DFT results

We ran GGA-PBEsol on the band of the Si-H stretch of SiH bonded to two Cl and Si (one mode per cell) at the reacting site after the step SiHCl3(g) → SiHCl2* + Cl* (at two neighbouring top atoms (bare Si and bare Si)) on otherwise H-covered Si(111) (1.2 nm² cell) (remark: not checked against measurements; the product may have lower forms) and found that its IR intensity per cell with the field normal to the surface is 1.2 km/mol. When the band of the C-O stretch of CO bonded to Mo (the 2nd highest in wavenumber of 3 such; one mode per cell) at the reacting site after the step Mo(CO)6 → Mo(CO)5* + CO* on bare W(110) (1.1 nm² cell) is calculated with r2SCAN+rVV10 (remark: not checked against measurements; the product may have lower forms), the IR intensity per cell with the field normal to the surface is 3.3 km/mol. We ran r2SCAN+rVV10 on the band of the antisymmetric deformation of CH3 bonded to C (mixed with the umbrella of CH3 bonded to C; the lower in wavenumber of 2 such; one mode per cell) at the reacting site after the step ZnEt2 → ZnEt* + Et* on Ru(0001), with a quarter layer of O in hcp hollows (2×2) (1.0 nm² cell) (remark: not checked against measurements; the product may have lower forms) and found that its IR intensity per cell with the field normal to the surface is 0.0 km/mol. We ran GGA-PBEsol on the band of the torsion of OH bonded to Hf (one mode per cell) at the reacting site before the step Hf-O-H* + Ti(OMe)4 → Hf-O-Ti(OMe)3* + MeOH (earlier: HfCl4 binds at O-H and loses Cl as HCl, then H2O replaces the grafted group's Cl with OH, releasing HCl (three times)) on (101) surface of α-cristobalite SiO₂ with 4.9 Q³ silanols/nm² (1.6 nm² surface cell) (remark: not checked against measurements; less sure, as it couples to atoms that were held; rough, from few k-points) and found that its in-plane IR intensity per cell (x + y) is 9.2 km/mol. When the band of the C-H stretch of CH3 bonded to N (mixed with the symmetric C-H stretch of CH3 bonded to N; the lower in wavenumber of 2 such; one mode per cell) at the reacting site before the step N-Hf(NH2)(NMe2)2* + NH3 → N-Hf(NH2)2(NMe2)* + HNMe2 (earlier: Hf(NMe2)4 binds at N-H and loses NMe2 as HNMe2, then NH3 replaces the grafted group's NMe2 with NH2, releasing HNMe2) on β-Si₃N₄(0001) with surface densities of 6.0 nm⁻² for NH₂ and 6.0 nm⁻² for NH (1.5 nm² surface cell) is calculated with GGA-PBEsol (remark: not checked against measurements), the IR intensity per cell with the field normal to the surface is 53 km/mol. When the band of the O-H stretch of OH bonded to Ga (the higher in wavenumber of 2 such; one mode per cell) at the reacting site after the step O-H* + SiMe3(NMe2) → O-SiMe3* + HNMe2 on GaAs(110), with one OH on each top Ga and one H on each top As (1.4 nm² cell) is calculated with GGA-PBEsol (remark: not checked against measurements; the product may have lower forms; rough, from few k-points), the in-plane IR intensity per cell (x + y) is 34 km/mol. When the band of the In-O stretch of O bonded to In and Mo (mixed with the Mo-Cl stretch of Cl bonded to Mo; one mode per cell) at the reacting site after the step O-H* + MoO2Cl2 → O-MoO2Cl* + HCl on hydroxylated bixbyite-phase In₂O₃(111) with 3.4 × 10¹⁴ bridging OH per cm² (1.8 nm² surface cell) is calculated with GGA-PBEsol (remark: not checked against measurements; noisy force constants; the product may have lower forms; rough, from few k-points), the in-plane IR intensity per cell (x + y) is 9.4 km/mol. We ran rev-vdW-DF2 on the band of the bend of OH bonded to Al and Hf (the lower in wavenumber of 2 such; one mode per cell) at the reacting site after the step O-H* + HfCl4 → O-HfCl3* + HCl on AlN(10-10) with 1 ML OH atop surface Al and 1 ML H atop surface N (one per site) (0.9 nm² surface cell) (remark: not checked against measurements; the product may have lower forms; less sure, as it couples to atoms that were held) and found that its IR intensity per cell with the field normal to the surface is 0.5 km/mol. We ran GGA-PBEsol on the band of the Si-O stretch of OH bonded to Si (the lower in wavenumber of 2 such; 8 modes per cell) at the reacting site before the step O-H* + MoO2Cl2 → O-MoO2Cl* + HCl on OH/4H-SiC(0001) (1 ML, Si on-top sites) (1.0 nm² surface cell) (remark: not checked against measurements; an idealized termination; rough, from few k-points) and found that its in-plane IR intensity per cell (x + y) is 180 km/mol. We ran GGA-PBEsol on the band of the antisymmetric Hf-O stretch of O bonded to two Hf (one mode per cell) at the reacting site after the step HfCl3* → HfCl2* + Cl* (earlier: HfCl4 dissociates at its bond to Cl) on clean monoclinic HfO₂(-111) surface (1.3 nm² surface cell) (remark: not checked against measurements; the product may have lower forms) and found that its IR intensity per cell with the field normal to the surface is 120 km/mol. We ran GGA-PBEsol on the band of the Al-O stretch of O bonded to Al, In and Zn (mixed with the Zn-O stretch of O bonded to Al, In and Zn; the higher in wavenumber of 2 such; one mode per cell) at the reacting site after the step O-H* + O-AlCl2* → (O)2AlCl* + HCl (earlier: AlCl3 monomer binds at O-H and loses Cl as HCl) on amorphous InGaZnO₄ surface model (OH coverage = 6.9 nm⁻²) (1.2 nm² surface cell) (remark: not checked against measurements; one small patch, and a learned potential made the glass; other bonds also changed, which the equation doesn't show; the product may have lower forms) and found that its IR intensity per cell with the field normal to the surface is 45 km/mol. When the band of the in-plane vibration of H bonded to three Mo (the higher in wavenumber of 2 such; one mode per cell) at the reacting site before the step NMe2* + H* → HNMe2 (earlier: HNMe2 dissociates at a bond to H) on bare Mo(110) surface (1.1 nm² surface cell) is calculated with rev-vdW-DF2 (remark: not checked against measurements), the IR intensity per cell with the field normal to the surface is 0.0 km/mol. When the band of the bend of IrH bonded to 9 Ir and Si (mixed with the rock of SiH2 bonded to three Ir; symmetric Ir-Si stretch of SiH2 bonded to three Ir; 2 modes per cell) at the reacting site before the step SiH3* → SiH2* + H* (earlier: SiH4 dissociates at its bond to H) on bare Ir(111) (1.0 nm² cell) is calculated with r2SCAN+rVV10 (remark: not checked against measurements; one H had left the Si atom beforehand, which the equation doesn't show), the IR intensity per cell with the field normal to the surface is 2.0 km/mol. When the band of the Al-O stretch of OH bonded to two Al and Hf (one mode per cell) at the reacting site before the step O-H* + O-Hf(OH)3* → (O)2Hf(OH)2* + H2O (earlier: HfCl4 binds at O-H and loses Cl as HCl, then H2O replaces the grafted group's Cl with OH, releasing HCl (three times)) on hydroxylated α-Al₂O₃(0001) surface with 15.3 bridging OH groups per nm² (1.4 nm² surface cell) is calculated with GGA-PBEsol (remark: not checked against measurements; less sure, as it couples to atoms that were held; rough, from few k-points), the in-plane IR intensity per cell (x + y) is 470 km/mol. We ran r2SCAN+rVV10 on the band of the antisymmetric C-H stretch of CH3 bonded to N (4 modes per cell) at the reacting site after the step SiMe3(NMe2) → SiMe3* + NMe2* on bare Ag(111) surface (1.2 nm² surface cell) (remark: not checked against measurements; the product may have lower forms) and found that its IR intensity per cell with the field normal to the surface is 27 km/mol.